Simulation summary

## HCl-induced rupture of the Zn–O bond of Zn(OH)(H$_2$O)$_2$–OZn(OH)(H$_2$O)$_2$ in aqueous medium (cluster representing an oxide of In, Ga, Zn or Sn, like IGZO or ITO), 3 further explicit waters, etchant at 1 mol/L, its parts already together, a path on which the metal first binds the new group
ωB97M-V/SMD//B3LYP-D4 results
remark: this method missed its lab check; the change with temperature is unreliable; the metal has fewer neighbors than in many solids, so may react far more easily than its film; the metal may hold too few waters; ωB97M-V's barriers on metals are below measured ones; forms with a further bridge, which can be much lower, were left out
Gibbs energy barrier at 80 °C (largest rise from the reactants or any minimum reached first): 44.3 kJ/mol
log10 of the Eyring rate per bond in s⁻¹ (80 °C, 1 mol/L of preassociated etchant): 6.3

## hexagonal Pd$_2$Si (P$\bar{6}$2m), F$_\text{i}$ migration, in the fastest direction, along [001]
r²SCAN + harmonic transition-state theory results
remark: not checked against measurements
log10 of the diffusivity in m²/s (100 °C): -24.7
log10 of the diffusivity in m²/s (400 °C): -16.5
log10 of the diffusivity in m²/s (800 °C): -12.7
activation energy of diffusion (Arrhenius slope at 400 °C): 1.36 eV
log10 of the diffusion prefactor D0 in m²/s (400 °C): -6.3

## Ru thermal ALD on Ru(0001) with RuCl4 as the precursor and CH3CH2OH as the co-reactant, doses: 10 Pa for 2 s then 100 Pa for 10 s, with 5 s purges
a mean-field microkinetic model on r²SCAN+rVV10//rev-vdW-DF2 (worse than guessing on published processes) results
remark: this model missed its lab check; the precursor may be bound too weakly, as this method favours another spin; no growth of Ru; that may be false, as this functional puts deposition too far uphill
net Ru growth per cycle (100 °C): 0.00 atoms/nm²
net Ru growth per cycle (200 °C): 0.00 atoms/nm²

## reaction of Si(OH)$_3$-N(SiH$_3$)$_2$ (SiN cluster model) with liquid water to break the Si-N bond, 3 further explicit waters, in pure water, associative path
r²SCAN-D4/SMD//B3LYP-D4 results
remark: this method missed its lab check; the change with temperature is unreliable; ωB97M-V's Si-N barriers are far below those from measured etch rates
log10 of the Eyring rate per bond in s⁻¹ (80 °C, in pure water): -1.8
log10 of the Eyring rate per bond in s⁻¹ (160 °C, in pure water): -1.0

## gaseous Al(iBu)2⁻, singlet, anion of: diisobutylaluminium
ωB97X-D3(BJ) results
Hirshfeld charge on the Al atom: -0.13 e
Hirshfeld charge on each isobutyl ligand: -0.44 e

## aqueous half-reaction [Pt(OH)4(H2O)2] + 2 H⁺ + 2 e⁻ ⇌ [Pt(OH)2(H2O)2] + 2 H2O
ωB97M-V/SMD//B3LYP-D4 with 12 explicit outer waters plus a DLPNO-CCSD(T) correction found without them results
remark: the method's mean absolute error on like measurements is 0.09 V
standard reduction potential vs SHE: 0.91 V

## monoclinic Ga$_2$O$_3$, Ti at the Ga position (Ti$_\text{Ga}$), in its lowest form at each charge
HSE06 results
remark: the supercell may bias an open shell's anisotropy; not checked against measurements
lowest principal value of the elastic dipole (positive if it expands the crystal) (charge 0): 3.2 eV
middle principal value of the elastic dipole (positive if it expands the crystal) (charge 0): 3.5 eV
highest principal value of the elastic dipole (positive if it expands the crystal) (charge 0): 5.3 eV

## clean tungsten (110) surface, reaction [C2H5S]* + MoCl5 → Cl* + [C2H5S]MoCl4 at a full inhibitor layer of ethanethiol (bound by EtSH → C2H5S* + ½ H2; 6.1 per nm²), 1.48 nm² cell
optB88-vdW//r²SCAN+rVV10 results
remark: not checked against measurements; the adsorbed precursor is ionized, so this holds only at about one per cell
activation barrier (from the adsorbed state): 2.31 eV

## V_O with added N near the a-SiO$_2$/a-InGaZnO$_4$ interface, 2.2 Å into the amorphous InGaZnO4 from interface 1
HSE06 results
remark: one site in one model; a metastable level; the glass itself may hold the carrier; includes a wider rearrangement of the stack; this method missed its lab check
transition level above valence band of amorphous InGaZnO4 (+2/+1): 2.44 eV

## gas-phase dissociative electron attachment e⁻ + Ni(NMe2) → Ni + NMe2⁻
PBE0-D3(BJ)//ωB97X-D3(BJ) results
remark: not checked against measurements; the double hybrid and the other functionals disagree
thermochemical threshold energy at 0 K: 1.68 eV

## indium zinc oxide (amorphous, 1 In per 1 Zn), Zn atom (bonded to 4 O; 2.87 Å from the defect) at an O vacancy (charge +2; the missing O was bonded to 2 In and 1 Zn; nearest metals In at 2.1 Å, Zn at 2.2 Å, In at 2.3 Å, Zn at 2.9 Å and In at 2.9 Å)
HSE06 on r²SCAN geometries results
remark: such values missed their lab check; a learned potential made the glass
quadrupole coupling C_Q of ⁶⁷Zn: 17.9 MHz

## shorted FeCAP made of (111)-oriented Pca21 Hf$_{0.5}$Zr$_{0.5}$O$_2$ and Ru(0001) electrodes, 6 cation planes thick, ordered alloy, at +1% biaxial strain, hcp Ru strained to fit the film, abrupt single-domain model, polarization counted from cubic fluorite
r²SCAN+rVV10 results
remark: not checked against measurements
out-of-plane zero-field polarization of the structure in the film's middle (counted from cubic fluorite): 32.8 μC/cm²
electric displacement field in the film's middle: 33.4 μC/cm²
out-of-plane strain in the film's middle (relative to the bulk at the same in-plane lattice): 0.0 %
mean out-of-plane polar cation-anion offset in the bulk: 0.16 Å

## Mo(110), with half a layer of O in threefold hollows (2×1), Al atom (bonded to O and 2 C, and to O of the surface) of intact adsorbed AlMe2(OiPr), coverage 0.89 per nm²
RPBE ΔSCF on r²SCAN+rVV10 geometries results
remark: not checked against measurements; at best metastable, as a reacted form is lower
core-level Al 2p3/2 binding-energy shift (relative to Al bonded to O and 2 C in gaseous AlMe2(OiPr), after adding the adsorbate-free surface's work function): -1.20 eV

## gaseous Ni(CH3N(CH3)CH2CH(CH2)O)(dmap), dmap: 1-dimethylamino-2-propoxide
ωB97M-V//ωB97X-D3(BJ) results
ground-state spin multiplicity: 2

## scission of chemisorbed CH$_3$CH$_2$CH$_2$CH$_2$ into adsorbed CH$_3$CH$_2$CH$_2$CH and adsorbed H on CsCl-type RuSi(110) with Ru/Si termination
optB88-vdW//rev-vdW-DF2 results
remark: the same calculation in rev-vdW-DF2 missed its lab check
activation barrier from the adsorbed reactant: 0.87 eV

## the gas-phase reaction RhH(CO)4 → RhH(CO)3 + CO
RPBE//PBE0-D3(BJ) results
remark: not checked against measurements
reaction enthalpy at 298 K: 65.2 kJ/mol

## AlN, Co interstitial (Co$_\text{i}$)
r²SCAN with HSE06 band edges results
remark: a lower state may be missing; a further charge may be stable
highest stable charge: 3 e
lowest stable charge: -1 e

## Si, Fe on a lattice site (Fe$_\text{Si}$)
r2SCAN results
remark: may be far off, from a poor partition
Bader charge of the Fe atom (defect charge 0): 0.17 e
Bader charge of the Fe atom (defect charge -1): -0.25 e

## heavily As-doped Si$_3$Ge (P-4m2) with 2.08% substitution on the Si sublattice (7.5×10²⁰ cm⁻³), ordered alloy, periodic array of neutral dopants, site beside 2 Si and 2 Ge, at the undoped r2SCAN lattice, site symmetry mm2, no spin-orbit coupling
TASK on r²SCAN geometries results
remark: not checked against measurements
computed band gap of the undoped host: 0.757 eV

## 3-atom copper cluster on the (110) surface of tantalum, unreacted with the surface
r²SCAN+rVV10 results
remark: this method missed its lab check
energy of the heaped or upright form less the flat-lying form: 1.92 eV

## the gas-phase dissociation MoO2(Me-amd)⁺ → MoO(Me-amd)⁺ + O, Me-amd: N,N'-dimethylacetamidinato
ωB97M-V//ωB97X-D3(BJ) results
remark: not checked against measurements
dissociation energy at 0 K: 5.58 eV

## amorphous InGaZnO$_4$, O atom (neighbours Ga at 1.89 Å (which has 4 O), Ga at 2.04 Å (5 O), Zn at 2.08 Å (4 O), Zn at 2.16 Å (4 O); 3.71 Å from the defect) at an O vacancy (charge +2; the missing O was bonded to 1 Ga and 2 Zn; nearest metals Zn at 2.3 Å, Zn at 3.0 Å, Ga at 3.4 Å, Zn at 3.5 Å and Ga at 3.6 Å), 1 eV broadening, energy scale calibrated to ZnO's measured peak
LAK with a full core hole on r²SCAN geometries results
remark: not checked against measurements; a learned potential made the glass; includes a lasting rearrangement of the glass
peak cross-section of the O K-edge absorption (1st of 2 peaks): 1.42 Mb
peak cross-section of the O K-edge absorption (2nd of 2 peaks): 0.61 Mb

## indium gallium oxide (amorphous, 1 In per 5 Ga), Ga atom (bonded to 4 O; 3.80 Å from the defect) at an O vacancy holding one H (charge +1; as H on metal; the missing O was bonded to 3 Ga; nearest metals Ga at 1.9 Å, Ga at 2.1 Å, Ga at 2.3 Å, In at 3.0 Å and Ga at 3.4 Å)
r2SCAN results
remark: such values missed their lab check; a learned potential made the glass
quadrupole coupling C_Q of ⁷¹Ga: -21.9 MHz
field-gradient asymmetry η: 0.49

## 4H-SiC, native Si interstitial (Si$_\text{i}$), 4H polytype, charge -1, spin 1/2, about C1 symmetry, nucleus: Si with 4 C at 1.88 to 1.92 Å, 2.91 Å from the atom with the most spin
r²SCAN on HSE06 geometries results
remark: this charge is never the stable one
net spin on the atom (in its Voronoi cell): 0.045 electrons

## NiAl (Pm-3m), Pt on Al's site, rich limits set by the pure elements or spontaneous vacancies, ignoring other compounds
r2SCAN results
remark: not checked against measurements
solution energy (Ni-rich, Pt from bulk Pt): -0.58 eV
solution energy (Al-rich, Pt from bulk Pt): 0.48 eV

## H$_3$O⁺-assisted Si–N bond scission by HF in water at a corner SiH-NH unit of the silicon nitride cage cluster Si$_4$(NH)$_6$ with its remaining corners capped by H, 3 further explicit waters, etchant at 1 mol/L, its parts already together, associative path
ωB97M-V/C-PCM//B3LYP-D4 results
remark: this method missed its lab check
Gibbs energy of the reactant complex relative to the separated reactants (25 °C): -24.0 kJ/mol
Gibbs energy of the intermediate relative to the separated reactants (adduct, 25 °C): -98.1 kJ/mol
Gibbs energy of the product complex relative to the separated reactants (25 °C): -173.1 kJ/mol

## hydroxylated monoclinic HfO2(-111), with 2.3 terminal OH and 2.3 bridging OH per nm², Si atom (bonded to 2 N and 2 C) of intact adsorbed SiMe2(NMe2)2, coverage 0.76 per nm²
PBEsol ΔSCF on r²SCAN+rVV10 geometries results
remark: its lab check passed, but had no case like this
core-level Si 2p3/2 binding energy (from the vacuum level of the adsorbate-free surface, calibrated to one measured line): 106.18 eV

## gas-phase reaction MoOF4 + Si(OH)(CH3)(OSiH3)2 → Mo(OSi(CH3)(OSiH3)2)(OH)F4, second reactant: a molecular model of a silanol beside a methyl; surface modeled: a low-k organosilicate
ωB97X-D3(BJ) results
activation entropy at 298 K and 1 bar (from separated reactants, singlet path): -203.1 J/(mol K)
zero-point contribution to the activation enthalpy (from separated reactants, singlet path): -4.1 kJ/mol

## Al(iPr-amd) adsorbed on Al-terminated θ-CuAl2(001), iPr-amd: N,N'-diisopropylacetamidinate
rev-vdW-DF2 results
longest C-N bond length within the adsorbate: 1.53 Å

## stack of HfO2 on In-terminated InAs(001), interface 2, the lower cation-terminated (001) face of InAs against HfO2
r2SCAN results
remark: one small model of the interface; the same calculation in HSE06 missed its lab check
valence band offset (VBM of InAs less that of amorphous HfO2): 1.65 eV
conduction band offset (CBM of amorphous HfO2 less that of InAs): 2.81 eV

## solid Ga(dmap)2(Me), molecular crystal, space group P-1, 2 formula units per primitive cell
rev-vdW-DF2 results
remark: this method missed its lab check on differences between like compounds
change in zero-point energy on sublimation: -3.5 kJ/mol

## first intermediate in the aqueous cleavage of the Sn-O bond of Sn(CH3)(OH)2-OSn(OH)2CH3 (a cluster model of a tin-oxo resist) by HF, 3 further explicit waters, etchant at 1 mol/L, a path on which the metal first binds the new group; at this point: with the bond whole and a new group other than water on the metal
ωB97M-V/SMD//B3LYP-D4 results
Sn-O Wiberg bond order (bond to the leaving group): 0.66
intrinsic atomic orbital charge on the central Sn: 1.88 e
intrinsic atomic orbital charge on the leaving O: -1.01 e
Sn-F Wiberg bond order (new bond): 0.40